Calculated properties

r2SCAN run on Ge monovacancy near the interface between HfO2 and Ge(001), Ge side of interface 1 (upper Ge(001) face adjoining HfO2), depth 7.5 Å, site with 4 Ge neighbors (remark: one site in one model; one charge is only metastable; includes a wider rearrangement of the stack; a nearby site is lower; a lower state of another sort isn't counted; the same calculation in HSE06 missed its lab check) finished: +1/0 CTL with respect to the VBM of Ge = -0.47 eV
HISS run on N on Ge's site near the interface of GeO2 on Ge(001), 4.0 Å into the Ge from interface 1 (remark: one site in one model; one charge is only metastable; the same calculation in HSE06 missed its lab check) finished: +1/0 CTL with respect to the VBM of Ge = -0.31 eV